Simulation summary

Within HSEsol, ClO2SbSr in P2_1/m is found to have a theoretical E_gap of 4.42 eV.
Within HSE06 hybrid DFT, V_Ir[0] in B4HfIr3 in P-3 (supercell size: 48 atoms) is found to have an electronic DOS in a window of about ±0.4 eV centered on the Fermi energy of 0.168 states/eV per atom.
Cu_Mg in Mg2Pd2Sc in P-3m1 (sublattice concentration 1/12) was studied in r2SCAN+SOC, where its electronic DOS in a window of about ±0.4 eV centered on the Fermi energy equals 0.511 states/eV per atom.
the Hg5S2Te3 (1 0 0) surface in I-4m2 (4.4 Å thick film) was studied in r2SCAN meta-GGA, where its mean nearest-neighbour distance equals 2.602 Å, its z_max − z_min of the slab's atomic positions equals 4.061 Å and its shortest interatomic distance equals 2.467 Å.
the AgF5K (1 0 0) surface in C2/m (4.2 Å thick film) was studied in mBEEF (remark: doubtful: it includes the strain energy of another functional's geometry), where its surface energy per unit area equals 0.15 J/m^2.
Al2Cu9Sr3 in C2/m was studied in r2SCAN meta-GGA, where its electronic DOS in a window of about ±0.4 eV centered on the Fermi energy equals 0.423 states/eV per atom.
Within DFT (PBEsol), the Mo7V5 (1 0 0) surface in C2/m (19.4 Å thick film) is found to have an electronic DOS in a window of about ±0.2 eV centered on the Fermi energy of 0.741 states/eV per atom.
Ba_Sr in Ga5Pd2Sr in Immm (sublattice concentration 1/4) was studied in r2SCAN+SOC, where its electronic DOS in a window of about ±0.4 eV centered on the Fermi energy equals 0.301 states/eV per atom.
Al5Ga in P-3m1 was studied in vdW-DF-cx, where its electronic DOS in a window of about ±0.4 eV centered on the Fermi energy equals 0.406 states/eV per atom.
Within MS0, a slab cut parallel to the (100) plane of Ag8Ge (roughly 9 Å in thickness, outermost Ag sites occupied by Au) is found to have a WF of 4.96 eV.
Te_Br (site 1 of 2) in Br3Cs4H in Cmmm (with 5.56% tellurium) was studied in r2SCAN meta-GGA, where its theoretical largest energy gap near the Fermi level equals 3.111 eV and its theoretical HOMO-LUMO gap equals 0.364 eV.
Within HSE06 hybrid DFT, the (001) surface of RbNaMgO2 in C2/c (9.3 Å film) is found to have a theoretical lowest direct bandgap of 2.877 eV.